Within r²SCAN+rVV10, Ag4PbMg13In2Te20 (010) (space group P1) (remark: may be polar) is found to have a surface energy of 0.5 J/m2.
Ho3As5O12 (3-1-21) (space group R3) was studied in DFT-r2SCAN, where its surface energy equals 0.8 J/m2.
The (100) surface of SmScS3 (space group Pnma) was studied in DFT-r2SCAN, where its surface energy equals 0.8 J/m2.
The (011) surface of BaSrBiTaO6 (space group Pc) was studied in DFT-r2SCAN, where its surface energy equals 0.7 J/m2.